First-principles data

Calculations on CaSnSe2 (R-3m) (+0.75% biaxial strain in the (11-20) plane) with DFT (PBE) yield a c of 21.26 Å, a density of 4.708 g cm⁻³, an average nearest-neighbor distance ⟨dNN⟩ of 3.012 Å, a shortest bond length from Ca to its first coordination sphere of 2.995 Å, a largest Ca–ligand distance in the first coordination shell of 3.017 Å and a relative change in the (11-20) interplanar spacing of -0.552 %.
With DFT (PBE), we obtain for hexagonal Ag1 Co4 Rh1 (P-6) (under biaxial strain of +4.5% in the (10-10) plane) a c of 4.376 Å, a density of 9.181 g cm⁻³, an average nearest-neighbor distance ⟨dNN⟩ of 2.504 Å, a shortest bond length from Rh to its first coordination sphere of 2.521 Å, a largest Rh–ligand distance in the first coordination shell of 2.748 Å and a relative change in the (10-10) interplanar spacing of -3.203 %.
With DFT (PBE), we obtain for rhombohedral Hg4 S1 Se1 Te2 (R3m) (remark: doubtful) a c of 44.35 Å.
Calculations on rhombohedral Ga1 Ge1 Ta3 V3 (R3) (under biaxial strain of +1.5% in the (10-10) plane) with DFT (PBEsol) yield a c of 8.580 Å, a density of 11.48 g cm⁻³, an average nearest-neighbor distance ⟨dNN⟩ of 2.530 Å, a shortest bond length from V to its first coordination sphere of 2.450 Å, a largest V–ligand distance in the first coordination shell of 3.184 Å and a relative change in the (10-10) interplanar spacing of -2.196 %.